Computed values

When MoMn3S4 (space group P-43m) is calculated with SOGGA (remark: doubtful), the average volume per atom is 18.5 Å3/atom. When ordered SrSi0.25Ge0.75 (space group Cm) is calculated with SevenNet-l3i5 (machine-learned potential), the average volume per atom is 29.1 Å3/atom. When Ga8As7Sb (space group I-42m) is calculated with MACE-MPA-0 (machine-learned potential), the average volume per atom is 24.4 Å3/atom. When Ta2Ir (space group I4/mmm) (+2% [001] uniaxial strain) is calculated with WC, the average volume per atom is 16.7 Å3/atom. We ran r²SCAN on Ti2Mg5 (space group R-3m) and found that its average volume per atom is 20.6 Å3/atom. We ran r²SCAN on CdHg3S2Te2 (space group R3m) (-1% uniaxial strain along [1-100]) and found that its average volume per atom is 30.6 Å3/atom. We ran GGA-PBEsol on Ag5Te2Se (space group C2/c) (biaxial ε∥ = -1.2%, (001) plane) and found that its average volume per atom is 24.3 Å3/atom. We ran r²SCAN on Hg5ZnS2Te4 (space group P3m1) (-1% uniaxial strain along [1-100]) and found that its average volume per atom is 31.0 Å3/atom. When AgZn5Ga4 (space group R-3m) is calculated with GGA-PBEsol, the average volume per atom is 15.8 Å3/atom. When Ta2Rh2In (space group I4/mmm) is calculated with MACE-MPA-0 (machine-learned potential), the average volume per atom is 17.2 Å3/atom. When Ag7Cd (space group Fmmm) is calculated with rMS-RPBEl, the average volume per atom is 17.6 Å3/atom. We ran GGA-PBEsol on BaSrScHfO6 (space group F-43m) and found that its average volume per atom is 14.1 Å3/atom.